Simulation summary

According to LDA on r²SCAN+rVV10 geometries, a freestanding (101)-oriented HfO₂ thin film 8 cation layers thick, cut from the ferroelectric orthorhombic Pca2_1 phase (polar axis along c, 3 H₂O adsorbed on each surface per 36 Å² cell) (remark: not checked against measurements; includes the effect of the field from its faces' net charge; it may have no barrier to the lower form; only metastable) has a surface excess energy per unit area relative to the parent crystal and gaseous H₂O at 0 K, averaged over both sides of -0.306 J/m^2 and a total energy referenced to the bulk monoclinic (P21/c) crystal and isolated H₂O molecules at T = 0 K of -38.2 meV per cation.

At the DFT (r2SCAN) level, Ru substituting for Ni at the coincidence interface of NiAl(110) with Ru(0001) (solute on the most open Ni site, interfacial coverage 1 atom / 0.93 nm², surface cells matched 8:15, rotation 30°, Ru strained -0.2% and -2.2%) (remark: not checked against measurements; an idealized interface, with no sites tried inside the Ru) shows a solute segregation energy, referenced to a substitutional site in bulk NiAl (negative values favour segregation) of 0.34 eV.

According to rev-vdW-DF2, an ordered monolayer of the thiol C11H24S (R-SH → RS* + ½ H2, R = undecyl) on clean Al(111) (packing density 3.63 molecules/nm², 1 per supercell) has a number of gauche defects in the tails of 0 per cell, an average number of molecule–surface bonds of 2 per molecule and an avg. bond length, adsorbate S to substrate Al of 2.45 angstrom.

According to RPBE ΔSCF on r²SCAN+rVV10 geometries, an O atom (bonded to C and Si, and to Mo of the surface; one of 2 alike) of intact adsorbed SiPh(OMe)3 on clean Mo(110) (adsorbate coverage of 0.65 per nm²) (remark: not checked against measurements) has a core-level O 1s binding-energy shift (relative to O bonded to C and Si in gaseous SiPh(OMe)3, after adding the adsorbate-free surface's work function) of 0.01 eV.

According to r²SCAN+rVV10, rock salt AlN with B on 8.33% of the cation sites and Y on 8.33% of the cation sites (stress-free, one quasi-random Al40B4Y4N48 cell) has a cell volume divided by the number of cation sites of 17.89 Å^3.

According to DFT (r2SCAN), an O atom (bonded to 2 Ga and 1 Zn; 3.13 Å from the defect) at interstitial H (charge -1; as a hydroxyl; nearest metals Ga at 2.5 Å, Zn at 2.6 Å, Zn at 2.8 Å, Zn at 2.8 Å and Ga at 3.1 Å) in amorphous Ga-Zn oxide (Ga:Zn = 1:1) (remark: not checked against measurements; a learned potential made the glass; metals trap two of the electrons; includes a lasting rearrangement of the glass; without the cell's charged background, about 0.2 eV higher per unit of positive charge; with the core hole its sign may differ) has an initial-state O 1s binding energy relative to the average for oxygen in the defect-free film of -0.30 eV and an initial-state contribution to the O 1s binding energy shift, referenced to the same atom with no defect present of -0.05 eV.

At the HSE06-D3(BJ)//r²SCAN+rVV10 level, the etch step (*N)2Si(OH)2 + HF(g) → (*N)SiF(OH)2 + *NH (HF breaking the Si-N back bond; once the site has reacted with 1 H2O; the site also has a dative bond to *NH2) on NH₂/NH-terminated β-Si₃N₄(0001) (6.0 NH₂/nm², 6.0 NH/nm²) (1.50 nm² slab model) (remark: includes the relief of any strain from the step before; other bonds change too) shows a calculated band gap of the thin slab with adsorbed products, including surface states of 4.29 eV.

According to r²SCAN+rVV10, layered hexagonal (held flat) AlN with B on 4.17% of the cation sites and Y on 4.17% of the cation sites (stress-free, one quasi-random Al44B2Y2N48 cell) has a N effective coordination number of 4.0 and a mean bond length around N of 1.907 angstrom.

At the HSE06-D3(BJ) level, the band of the bend of OH bonded to Si (mixed with the motion of the slab's own bonds; one mode per cell) at the reacting site before the step O-HfCl3* + H2 → O-HfHCl2* + HCl (earlier: HfCl4 binds at O-H and loses Cl as HCl) on low-cristobalite SiO₂(101) (single-silanol coverage: 4.9 nm⁻²) (A_cell = 1.6 nm²) (remark: such values missed their lab check in r2SCAN+rVV10; less sure, as it couples to atoms that were held) shows a harmonic vibrational frequency of 862 cm-1.

According to PBEsol on r²SCAN geometries, Cr on Si's site in Ni3Si (Pm-3m) (rich limits set by the pure elements or spontaneous vacancies, ignoring other compounds) (remark: not checked against measurements) has a defect formation energy of dissolved Cr, Ni-rich chemical potentials, bulk Cr reference of 0.33 eV and a defect formation energy of dissolved Cr, Si-rich chemical potentials, bulk Cr reference of 2.44 eV.

At the ωB97M-V//ωB97X-D3(BJ) level, the gas-phase ion-pair formation e⁻ + ZrF2(NMe2)2 → ZrF2(NMe2)⁻ + NMe2⁺ (rearranged) + e⁻ (remark: not checked against measurements) shows a thermochemical threshold at 0 K of 8.93 eV.

At the ωB97M-V/SMD//B3LYP-D4 level, the aqueous etch step in which water breaks the Si-O bond of the Sn-silicate cluster Si(OH)₃-OSn(OH)₃ with the aid of H₃PO₄ (3 extra explicit H2O, [etchant] = 1 M, associative pathway) (remark: this method missed its lab check; in ωB97M-V/SMD it lies below a neighboring minimum, so is no barrier from that side; includes the metal's uptake of water; the metal may hold too few waters; forms with a further bridge, which can be much lower, were left out) shows a G(TS3, H transfer) − G(isolated reactants) at 25 °C of 3.7 kJ mol⁻¹.

At the r²SCAN molecular dynamics level, the recoil ejection of ZrF from the surface of fluorinated (1̄11)-oriented surface of monoclinic-phase ZrO₂ with fluorine at 18.0 atoms per square nanometre (outward-normal kick to ZrF (3× Zr-O, 4× Zr-F surface bonds, Zr at −1.80 Å relative to the highest atom), 1.33 nm² cell area, 0 K, one trajectory, 15.45 eV recoil, fragment comprising the kicked atoms and ligands that remained bound to them, less any that dissociated) shows a drag-back force on the escaping fragment at 10.01 fs of 3.82 eV/Å, a drag-back force on the escaping fragment at 21.14 fs of 4.71 eV/Å, a drag-back force on the escaping fragment at 33.34 fs of 5.21 eV/Å, a drag-back force on the escaping fragment at 46.36 fs of 5.46 eV/Å, a drag-back force on the escaping fragment at 60.92 fs of 2.20 eV/Å and a drag-back force on the escaping fragment at 78.3 fs of 1.25 eV/Å.

According to r²SCAN on HSE06 geometries, H in an interstitial position complexed with a Si-on-Hf antisite (Hᵢ–Si_Hf) in hafnium silicate (HfSiO₄) (I4₁/amd, no. 141) (charge 0, spin 1/2, about C1 symmetry, nucleus: O with 2 Si at 1.66 to 1.70 Å and 1 Hf at 2.35 Å, 1.7 Å from the atom with the most spin) (remark: this charge is never the stable one) has a ¹⁷O quadrupolar coupling constant CQ of -4.79 MHz and a net unpaired spin inside the atomic Voronoi polyhedron of 0.047 electrons.

According to PBEsol ΔSCF on HSE06 geometries, a Si atom (bonded to 1 H at 1.46 Å and 3 O at 1.63 to 1.65 Å; bonded to the added H; 2.0 Å into the amorphous SiO2 from the interface) at interstitial H (charge -1; 2.0 Å into the amorphous SiO2 from the interface) in a stack of SiO₂-capped Si₀.₅Ge₀.₅(001) pseudomorphically strained to silicon (remark: atoms' shifts narrowly missed their lab check; one small model of the interface; the alloy is an ordered stand-in; the frozen core made Si's shifts 12% too large in test molecules) has a change in the same atom's Si 2p binding energy on introducing the defect of -0.34 eV, an initial-state component of the Si 2p CLS vs. the same atom in the defect-free cell of -0.83 eV and a screening part of the defect-induced Si 2p core-level shift (same atom, with vs. without the defect) of 0.49 eV.

According to ωB97M-V with measured sublimation enthalpies, the reaction NiCp2(g) + 43/2 O3(g) → Ni(s) + 10 CO2(g) + 7/2 H2(g) + 43/2 O2(g) + 3/2 H2O(g) (remark: this method missed its lab check) has a reaction enthalpy at 298 K of -87.65 eV.

At the optB86b-vdW on r²SCAN geometries level, Sb on Zr's site in ZrC (Fm-3m) (rich limits set by the pure elements or spontaneous vacancies, ignoring other compounds) (remark: not checked against measurements) shows a defect formation energy of dissolved Sb, Zr-rich chemical potentials, bulk Sb reference of 5.79 eV and a defect formation energy of dissolved Sb, C-rich chemical potentials, bulk Sb reference of 4.60 eV.

At the LAK on r²SCAN geometries level, a Zn atom (neighbours O at 1.96, 1.99 and 2.04 Å; nearest metal Zn at 2.79 Å; 5.29 Å from the defect) with the most spin in its sphere at an O vacancy holding one H (charge 0; as H on metal; the missing O was bonded to 4 Zn; nearest metals Zn at 1.9 Å, Zn at 2.1 Å, Zn at 2.1 Å, Zn at 2.7 Å and Zn at 3.3 Å) in amorphous InZnO_x (In/Zn = 1/3) (remark: a learned potential made the glass; the structure isn't a minimum in HSE06; it may ionize in a larger cell; this form is never the stable one in HSE06) shows a l = 0 component of the spin population in the atom's PAW augmentation sphere of 0.097 electrons, an atomic p spin population (PAW sphere) of 0.068 electrons and an on-site d spin population (PAW sphere) of -0.010 electrons.

At the r²SCAN molecular dynamics level, one impact of a neutral 5 eV H atom on adsorbate-free MgO(100) (incident along the normal, aimed at a point 0.1 Å from the highest Mg atom, on a line that passes 0.10 Å from Mg at the top and 0.09 Å from O 2.1 Å below the top, slab at 0 K, depths below the host's highest atom, negative above it) (remark: one trajectory, not a mean) shows a projectile depth after 0.3 fs of -3.31 angstrom, a projectile depth after 2.3 fs of -2.68 angstrom, a projectile depth after 4.3 fs of -2.05 angstrom, a projectile depth after 6.4 fs of -1.42 angstrom, a projectile depth after 8.7 fs of -1.02 angstrom and a projectile depth after 10.3 fs of -1.23 angstrom.

At the DFT (r2SCAN) level, an In atom (with a share of the trapped electrons; neighbours O at 2.05, 2.18 and 2.21 Å; nearest metal In at 2.90 Å; 2.69 Å from the defect) at an O vacancy holding one H (charge -1; as H on metal; the missing O was bonded to 1 In and 2 Zn; nearest metals Zn at 1.9 Å, Zn at 2.0 Å, In at 2.4 Å, In at 2.7 Å and Zn at 2.8 Å) in a-InGaZnO (In:Ga:Zn = 5:1:6) (remark: not checked against measurements; a learned potential made the glass; metals trap two of the electrons, and in HSE06 such forms are almost never as stable as charge +1; without the cell's charged background, about 0.2 eV higher per unit of positive charge; with the core hole its sign may differ) shows an initial-state In 1s binding energy relative to the average for indium in the defect-free film of 0.81 eV and an initial-state contribution to the In 1s binding energy shift, referenced to the same atom with no defect present of 0.20 eV.

At the harmonic transition-state theory on r²SCAN+rVV10//rev-vdW-DF2 level, the reaction Ru(C6H6)(tmm)* → Ru(cyclo[CCHCHCHCHCH])(tmm)* + H* on Ru(0001) precovered with 7.5 CO per nm² (1.59 nm² cell, tmm: trimethylenemethane) (remark: the same calculation in rev-vdW-DF2 missed its lab check on clean surfaces' barriers; any barrier to entering the layer is left out; may be too fast, as any rise to the separated fragments isn't counted) shows a base-10 logarithm of the reaction probability per incident gas molecule at 300 °C, if not blocked by the layer of 0.0.

At the rev-vdW-DF2//r²SCAN+rVV10 level, the ligand transfer Cl* + Hhfac → hfac* + HCl, which hands hfac to a top Ga atom (originally bonded to 3 N and 2 Cl) on 3/4-ML Cl-covered GaN(0001) (ML = one Cl per top Ga) (A = 1.05 nm² per surface cell) (remark: not checked against measurements; includes a rearrangement after desorption; other bonds change too; the polar slab has an unscreened field) shows a product desorption energy of -0.16 eV.

According to DFT (r2SCAN), H in an interstitial position complexed with substitutional Se on the P site (Hᵢ–Se_P) in zinc-blende indium phosphide (q = 0) (remark: such values missed their lab check, which had only other elements; one k-point can split like atoms by about 0.3 eV) has an initial-state chemical shift of the indium 3d binding energy for one atom 0.6 Å from the centre of the defect, referenced to the perfect lattice of -0.36 eV, a P 2p binding-energy shift from the defect-free crystal in the initial-state approximation (average of 3 atoms 2.6 Å from the defect center) of -0.15 eV, an In 3d binding-energy shift from the defect-free crystal in the initial-state approximation (average of 3 atoms 4.1 Å from the defect center) of -0.13 eV, an In 3d binding-energy shift from the defect-free crystal in the initial-state approximation (average of 3 atoms 4.3 Å from the defect center) of 0.33 eV, a P 2p binding-energy shift from the defect-free crystal in the initial-state approximation (average of 3 atoms 4.9 Å from the defect center) of -0.12 eV and an initial-state chemical shift of the phosphorus 2p binding energy for one atom 5.0 Å from the centre of the defect, referenced to the perfect lattice of 0.08 eV.

According to RPBE//r²SCAN+rVV10, the ligand transfer O* + POCl3 → O-POCl2* + Cl*, which hands Cl to a top Mo atom (originally bonded to 6 O) on bare (010) face of alpha-phase MoO₃ (A = 1.29 nm² per surface cell) (remark: not checked against measurements; the slab may be too thin) has a barrier height measured from the adsorbed state of 2.67 eV, a TS energy relative to separated reactants of 3.01 eV, an activation energy of the reverse reaction of 1.45 eV and an Ea,overall (largest rise from any state to a later one) of 3.01 eV.